MgAs2P2 [P21/c, No. 14]
functional: TPSS
ΔH_mix relative to MgP4 (P21/c) and MgAs4 (P21/c): 43.13 meV atom⁻¹

MgAs3P [Pc, No. 7]
functional: TPSS
ΔH_mix relative to MgP4 (P21/c) and MgAs4 (P21/c): 25.35 meV atom⁻¹